Bi2SSeTe (space group R3m) by PBE+D3(BJ) (remark: doubtful: the gap is so narrow that the bands may be inverted) => hole eff. mass (directional harmonic avg.) 0.170 m0
C2TaV (space group P4/mmm), neutral N interstitial (N_i), 32 atoms per supercell by r²SCAN => density of states within about 0.4 eV of the Fermi energy 0.424 states/eV per atom
Zr2SiGe (space group P21/m), (010) surface, 5.8 Å film by PW91 (remark: doubtful: it includes the strain energy of another functional's geometry) => γ_surf 1.65 J m⁻²
Co2FeSi (space group Fm-3m), neutral Fe antisite on the Si site (Fe_Si), 32 atoms per supercell by PBEsol => density of states within about 0.4 eV of the Fermi energy 0.783 states/eV per atom, spin polarization near the Fermi level -46.17 %, highest spin moment of any atom 2.639 μ_B